Computed values

Compound; Symmetry; System; Theory; Remark; Result
NiTiGe2; Pmn2_1, no. 31; -; r2SCAN; -; calculated band gap 0.0 eV
ZrTiSi4; F222; -0.8% biaxial strain in the (010) plane; PET-OMat-S (machine-learned potential); -; "energy relative to the unstrained cell 2.141 meV/atom; mean in-plane stress, positive in tension -2.851 GPa"
PdIrMn3Mo3; Pm, no. 6; -; PET-OMat-S (machine-learned potential); -; bulk modulus 193 GPa
GaCu2Ag; P4/mmm, no. 123; +2% biaxial strain in the (001) plane; PBEsol; doubtful; energy relative to the unstrained cell 1.509 meV/atom
MgCd2SnO4; Amm2; -; PBE+D3(BJ); -; hole mass (harmonic mean over directions) 0.654 m_e
Zr2CaPbO6; P4/mmm, no. 123; -; PBEsol; -; "lattice constant a 4.116 Å; lattice constant c 8.242 Å; density 6.252 g/cm³; mean distance to the nearest neighbour 2.219 Å"
Pd2Pt2GeSi3; Pm, no. 6; -; optB88-vdW; -; density of states within about 0.2 eV of the Fermi level 0.259 states/eV per atom
Sn4Li3Pt; P2/m, no. 10; -; LDA; -; calculated band gap 0.0 eV
Be2Zn3S4Se; R3m; +1.6% uniaxial strain along [11-20]; r2SCAN; -; hole mass (harmonic mean over directions) 0.535 m_e
IrMgSr2O6; Fm-3m, no. 225; +1% biaxial strain in the (111) plane; PET-OMat-S (machine-learned potential); -; volume 13 Å³ per atom
La2TeO6; R-3, no. 148; -; PBE; doubtful; "mean distance to the nearest neighbour 2.041 Å; lattice constant a 5.933 Å; lattice constant c 13.50 Å; mean distance from the Te site to its 6 nearest neighbours 1.944 Å"
WTeMoO9; P3m1, no. 156; -; PBEsol; doubtful: it includes the strain energy of another functional's geometry; formation energy -1.5 eV per atom